gaseous MnH(CO)2, name: dicarbonylhydridomanganese by ωB97M-V//ωB97X-D3(BJ) (remark: not checked against measurements; a ground state's spin is unsure) → vertical IE 7.19 eV, adiabatic ionization potential 6.63 eV
gaseous Se(vinyl)Cl, name: chloro(vinyl)selenium by ωB97M-V//ωB97X-D3(BJ) (remark: not checked against measurements) → vertical IE 8.64 eV, adiabatic ionization potential 8.55 eV, electron affinity at the fixed neutral geometry 0.20 eV, EA_adiab 1.64 eV
gaseous SiH(CF3), name: hydrido(trifluoromethyl)silicon by r2SCAN-D4//ωB97X-D3(BJ) (remark: not checked against measurements) → vertical IE 9.75 eV, adiabatic ionization potential 9.25 eV, electron affinity at the fixed neutral geometry 1.86 eV, anion VDE 2.08 eV
gaseous MoCl3(NCMe), name: (acetonitrile)trichloromolybdenum by B2GP-PLYP-D3(BJ)//ωB97X-D3(BJ) (remark: not checked against measurements) → vertical IE 7.71 eV, adiabatic ionization potential 6.84 eV, electron affinity at the fixed neutral geometry 1.25 eV, EA_adiab 2.21 eV, anion VDE 2.78 eV
gaseous RhCp(NCMe), name: (acetonitrile)(cyclopentadienyl)rhodium by PBE0-D3(BJ)//ωB97X-D3(BJ) (remark: not checked against measurements) → vertical IE 5.86 eV, adiabatic ionization potential 5.58 eV, EA_adiab 0.47 eV, anion VDE 1.26 eV
gaseous ZnEt(OMe), name: ethyl(methoxo)zinc by CCSD(T)//ωB97X-D3(BJ) (remark: not checked against measurements) → vertical IE 9.54 eV, adiabatic ionization potential 9.13 eV
gaseous Ir(EtCp)(C2H4), name: (ethylcyclopentadienyl)(ethylene)iridium by ωB97M-V//ωB97X-D3(BJ) (remark: not checked against measurements) → vertical IE 7.01 eV, adiabatic ionization potential 6.66 eV, electron affinity at the fixed neutral geometry 0.52 eV, EA_adiab 0.86 eV, anion VDE 1.12 eV
gaseous ScCl3(OH2), name: aquatrichloroscandium by B2GP-PLYP-D3(BJ)//ωB97X-D3(BJ) (remark: not checked against measurements) → vertical IE 11.14 eV, adiabatic ionization potential 10.19 eV, electron affinity at the fixed neutral geometry 0.48 eV, EA_adiab 0.87 eV, anion VDE 1.67 eV
gaseous SnClBr, name: bromochlorotin by PBE0-D3(BJ)//ωB97X-D3(BJ) (remark: not checked against measurements) → vertical IE 9.78 eV, adiabatic ionization potential 9.60 eV, electron affinity at the fixed neutral geometry 1.44 eV, EA_adiab 1.67 eV, anion VDE 1.79 eV
gaseous SnH3Me, name: trihydrido(methyl)tin by ωB97M-V//ωB97X-D3(BJ) (remark: not checked against measurements) → vertical IE 10.63 eV, adiabatic ionization potential 9.48 eV
gaseous SbI3, name: antimony triiodide by ωB97M-V//ωB97X-D3(BJ) (remark: not checked against measurements) → vertical IE 9.01 eV, IP_ad (cation rearranges during geometry optimization) 8.96 eV, EA_adiab 2.26 eV
gaseous ScH(OMe)2, name: hydridodimethoxoscandium by PBE0-D3(BJ)//ωB97X-D3(BJ) (remark: not checked against measurements) → vertical IE 9.06 eV, adiabatic ionization potential 8.45 eV, electron affinity at the fixed neutral geometry 0.26 eV, EA_adiab 0.47 eV, anion VDE 0.63 eV